## PtRh3O7 in P-1
Meep, on r2SCAN with the gap of HSE06 results
WGP ER (λ = 365 nm): 24.6 dB
wire-grid polarizer transmittance at 365 nm: 67 %

## CuPdTe2 in P-3m1, (0001)-oriented surface
GGA-PBEsol results
surface formation energy: 0.4 J m⁻²